First-principles data

According to perturbation theory (r2SCAN), chalcopyrite silver aluminum sulfide in I-42d, #122 (temperature: 600, bands: hse06, carriers: holes, doping: 19) has an ε$_{inf}$ specified in the AMSET settings of 5.3.

Experiment gives Ga2Te3 (α, F-43m) a formation enthalpy of -239 kJ/mol. At the PBEsol level, gallium(III) telluride in Cc, #9 shows a ΔH$_{f}$ of -0.3 eV/atom.

At the r2SCANh level, Zr3TiO8 in I-42m shows a ΔH$_{f}$ of -3.7 eV/atom.

At the r2SCAN level, thortveitite-type scandium disilicate shows a lattice thermal conductivity along the most conductive direction at 300 K (BTE, r2SCAN) of 10.90 W m⁻¹ K⁻¹.